Calculated properties

With HSE06 on r2SCAN geometries, we obtain for an O atom (neighbours Ga at 1.90 Å (which has 4 O), In at 2.08 Å (5 O), In at 2.09 Å (4 O); 3.0 Å from the defect) at an O vacancy (charge +1; the missing O was bonded to 1 In and 2 Ga; nearest metals In at 1.7 Å, Ga at 1.8 Å, Ga at 2.3 Å, Ga at 3.2 Å and Ga at 3.6 Å) in InGaZnO4 (amorphous, low density, 4.75 g/cm³) (remark: a learned potential made the glass; this form is never the stable one in HSE06) a s-like net spin within the atom's PAW radius of 0.011 electrons and a p-projected spin density integrated over the atomic PAW sphere of 0.047 electrons.